Calculated properties

## orthorhombic NbMoO₄ (space group Pbcn, No. 60)
r²SCAN results
theoretical min. direct gap: 0.90 eV

## MoPt2-type WPt₂(110)
r²SCAN results
E_vac − EF: 5.33 eV

## trigonal Pb₂Al₆SnSi₆O₂₄ (space group P-3, No. 147)
r²SCAN results
flatness of the Wulff construction: 3.56
area fraction of the dominant facet family in the Wulff shape: 61 %
area-averaged γ of the equilibrium crystal shape (ECS): 0.50 J/m2
formation energy of a 5 nm nanoparticle: -2.793 eV per atom

## orthorhombic Na₃BeZn₂P₃ (space group Cmcm, No. 63)
HSE06 results
theoretical min. direct gap: 2.31 eV

## trigonal OsGe₂₀Te₂ (space group P-3m1, No. 164)
r2SCAN+rVV10 results
mass per unit volume: 5.94 g/cm3
cohesive energy: 4.09 eV per atom

## tetragonal Ir₃Si(103) (space group I4/mcm, No. 140)
r²SCAN results
surface energy γ: 2.75 J/m2

## CaPd2As2 (space group Pccn), (032) surface
r²SCAN results
surface energy γ: 0.64 J/m2

## BiSiTe3 (space group R-3)
r2SCAN+rVV10 results
net magnetization: 0.00 μ_B/atom

## LuNiGe (space group Pnma)
r²SCAN results
modulus of rigidity: 69 GPa
tensile modulus: 175 GPa

## hexagonal Ba₅Ru₂O₉I₂ (space group P6₃/mmc, No. 194)
r2SCAN+rVV10 results
net magnetization: 0.00 μ_B/atom

## trigonal Li₃AlB₆C₆ (space group P-31m, No. 162)
r2SCAN+rVV10 results
net magnetization: 0.00 μ_B/atom

## tetragonal SrCu₂O₂ (space group I4₁/amd, No. 141)
B3LYP results
theoretical min. direct gap: 3.74 eV
mass per unit volume: 5.30 g/cm3
energy above the convex hull of competing phases: -37 meV atom⁻¹
observed: band gap = 3.3 eV (tetragonal, direct), density = 5.54 g/cm³ (single crystal, X-ray density, X-ray diffraction)

## hexagonal Ti₂TaB₆ (space group P6/mmm, No. 191)
r²SCAN results
modulus of rigidity: 258 GPa
tensile modulus: 592 GPa

## Al5O6(AsO4) (space group Pmn21), neutral O vacancy, O-rich
r²SCAN results
E_form: 2.39 eV

## tetragonal CsTaWN₄ (space group I-4, No. 82)
r2SCAN+rVV10 results
volume per atom: 23.2 Å³ per atom

## GeSi2O6 (space group C2)
r²SCAN results
formation energy: -2.60 eV per atom